First-principles data

## YPt5Si (space group P4/mmm), (001) surface
DFT-r2SCAN results
surface formation energy: 1.83 J/m²